Simulation summary

When TiNi2 (Cmcm) (+1% uniaxial strain along [010]) is calculated with PBEsol, the lowest optical phonon at the zone centre (negative if imaginary) is 125.2 cm⁻¹.

We ran r²SCAN on ZnSnSb2 (I-42d) (+0.75% biaxial strain in the (110) plane) and found that its lowest optical phonon at the zone centre (negative if imaginary) is 50.25 cm⁻¹.

When ilmenite-type zinc metagermanate (R-3, No. 148) (biaxially strained by +2.4% in the (0001) plane, cell otherwise fixed) is calculated with HSE06+BSE, the refractive index at 589 nm with excitons is 2.047.

When orthorhombic In$_3$Ga$_2$P$_4$As (Imm2, No. 44) is calculated with SevenNet-0 (machine-learned potential), the shear modulus (Hill average) is 26.69 GPa, the Young's modulus (Hill average) is 69.71 GPa, the Poisson's ratio (Hill average) is 0.306, the Vickers hardness (empirical estimate) is 4.030 GPa, the longitudinal speed of sound in a polycrystal is 4.549 km/s and the transverse speed of sound in a polycrystal is 2.405 km/s.